DFT results

We ran r2SCAN on Li2Sc3Cr3O6(CO3)4 in P-1 (remark: the magnetic order is undecided) and found that its maximum local magnetic moment is 2.32 μB, its spontaneous magnetization is 0.00 T and its energy of the lowest non-ferromagnetic order relative to the ferromagnetic state is -140 meV per magnetic atom.
When tetragonal Ba2YCu3O6 in P4/mmm is calculated with r2SCAN, the maximum local magnetic moment is 0.50 μB, the spontaneous magnetization is 0.00 T and the energy of the lowest non-ferromagnetic order relative to the ferromagnetic state is -62 meV per magnetic atom. Measurements on Ba2YCu3O6 (P4/mmm) find an ordered moment of 0.64 μB (for Cu, low temperature, neutron diffraction).
When tetragonal ZrFe4Si2 in P42/mnm is calculated with PBEsol, the maximum local magnetic moment is 1.23 μB, the spontaneous magnetization is 0.00 T, the magnitude of the spin polarisation of the Fermi-level density of states is 0.00 % and the energy of the lowest non-ferromagnetic order relative to the ferromagnetic state is -7 meV per magnetic atom.
We ran r2SCAN on Sc4Si3 in Pnma (remark: the magnetic order is undecided) and found that its maximum local magnetic moment is 0.15 μB, its spontaneous magnetization is 0.07 T, its magnitude of the spin polarisation of the Fermi-level density of states is 13 % and its energy of the lowest non-ferromagnetic order relative to the ferromagnetic state is 1 meV per magnetic atom.
We ran r2SCAN on orthorhombic TiVN2 in Pmmn and found that its maximum local magnetic moment is 1.46 μB, its spontaneous magnetization is 0.00 T, its magnitude of the spin polarisation of the Fermi-level density of states is 0.00 % and its energy of the lowest non-ferromagnetic order relative to the ferromagnetic state is -165 meV per magnetic atom.
When ZrNbMn3Zn in P-3m1 is calculated with r2SCAN, the maximum local magnetic moment is 3.30 μB, the spontaneous magnetization is 0.00 T, the magnitude of the spin polarisation of the Fermi-level density of states is 0.00 % and the energy of the lowest non-ferromagnetic order relative to the ferromagnetic state is -113 meV per magnetic atom.
When 6H hexagonal perovskite BaOsO3 is calculated with r2SCAN (remark: the magnetic order is undecided), the maximum local magnetic moment is 0.93 μB, the spontaneous magnetization is 0.21 T, the magnitude of the spin polarisation of the Fermi-level density of states is 23 % and the energy of the lowest non-ferromagnetic order relative to the ferromagnetic state is 4 meV per magnetic atom.
When monoclinic CaMnSi2O6 in C2/c is calculated with r²SCAN+U, the maximum local magnetic moment is 4.22 μB, the spontaneous magnetization is 0.00 T and the energy of the lowest non-ferromagnetic order relative to the ferromagnetic state is -8 meV per magnetic atom.
We ran r²SCAN+U on FeMoO3 in R-3 and found that its maximum local magnetic moment is 3.90 μB, its spontaneous magnetization is 0.00 T and its energy of the lowest non-ferromagnetic order relative to the ferromagnetic state is -289 meV per magnetic atom.
We ran r²SCAN+U+rVV10 on trigonal CoSbF6 in P-3 and found that its maximum local magnetic moment is 2.66 μB, its spontaneous magnetization is 0.00 T and its energy of the lowest non-ferromagnetic order relative to the ferromagnetic state is -12.4 meV per magnetic atom.
When VCu2Zn in P4/nmm is calculated with r2SCAN, the maximum local magnetic moment is 1.60 μB, the spontaneous magnetization is 0.00 T and the magnitude of the spin polarisation of the Fermi-level density of states is 0.00 %.
When cubic Nb3CrZn2C in Fd-3m is calculated with PBEsol, the maximum local magnetic moment is 2.01 μB, the spontaneous magnetization is 0.20 T, the magnitude of the spin polarisation of the Fermi-level density of states is 8 % and the energy of the lowest non-ferromagnetic order relative to the ferromagnetic state is 50 meV per magnetic atom.